Simulation summary

Within LAK on r2SCAN geometries, a Ga atom (bonded to 5 O; 3.95 Å from the defect) (the higher in coupling of 2 such) at an O vacancy holding one H (charge -1; as H on metal; the missing O was bonded to 3 Ga; nearest metals Ga at 1.8 Å, Ga at 1.8 Å, Ga at 2.6 Å, Ga at 3.4 Å and Ga at 3.5 Å) in amorphous indium gallium oxide with an atomic In:Ga ratio of 1:5 (remark: such values missed their lab check; a learned potential made the glass; metals trap two of the electrons, and in HSE06 such forms are almost never as stable as charge +1; includes a lasting rearrangement of the glass) is found to have a gallium-71 quadrupolar coupling C_Q of -12.3 MHz. A Ga atom (with a share of the trapped electrons; neighbours O at 1.90, 1.91 and 1.91 Å; nearest metal Ga at 2.47 Å; 1.51 Å from the defect) at an O vacancy with one H 2.8 Å away (charge -1; as H on metal; the missing O was bonded to 3 Ga; the metals nearest to the vacant site are Ga at 1.5 Å, Ga at 1.6 Å, Ga at 2.3 Å, Ga at 2.9 Å and Ga at 3.1 Å) in amorphous gallium zinc oxide with an atomic Ga:Zn ratio of 5:1 was studied in r²SCAN (remark: such values missed their lab check; a learned potential made the glass; metals trap two of the electrons), where its gallium-71 quadrupolar coupling C_Q equals -17.9 MHz and its electric-field-gradient (EFG) asymmetry η equals 0.27. A Ga atom (bonded to 4 O at 1.82 to 1.88 Å) in amorphous gallium zinc oxide with an atomic Ga:Zn ratio of 2:1 (defect-free, quenched sample 5) was studied in HSE06 on r2SCAN geometries (remark: such values missed their lab check; a learned potential made the glass), where its gallium-71 quadrupolar coupling C_Q equals -24.6 MHz. Within LAK on r2SCAN geometries, a Ga atom (bonded to 4 O; 3.40 Å from the defect) at interstitial H (charge +1; as a hydroxyl; nearest metals Ga at 2.5 Å, Ga at 2.5 Å, Ga at 2.8 Å, Ga at 2.9 Å and Ga at 3.2 Å) in amorphous Ga2O3 (remark: such values missed their lab check; a learned potential made the glass; includes a lasting rearrangement of the glass) is found to have a gallium-71 quadrupolar coupling C_Q of -17.3 MHz. Within r²SCAN, a Ga atom (bonded to 5 O; 2.27 Å from the defect) at interstitial H (charge -1; as a hydroxyl; nearest metals Ga at 2.3 Å, Ga at 2.4 Å, Ga at 2.6 Å, Ga at 2.7 Å and Ga at 2.8 Å) in In-Ga-Zn oxide (amorphous, 1:4:1 metal atomic ratio) (remark: such values missed their lab check; a learned potential made the glass; metals trap two of the electrons, and in HSE06 such forms are almost never as stable as charge +1; includes a lasting rearrangement of the glass) is found to have a gallium-71 quadrupolar coupling C_Q of -17.6 MHz and an electric-field-gradient (EFG) asymmetry η of 0.66. A Ga atom (bonded to 4 O at 1.82 to 1.90 Å) (the higher in coupling of 2 such) in amorphous Ga-Zn oxide (Ga:Zn = 1:1) (defect-free, quenched sample 6) was studied in HSE06 on r2SCAN geometries (remark: such values missed their lab check; a learned potential made the glass), where its gallium-71 quadrupolar coupling C_Q equals 25.7 MHz.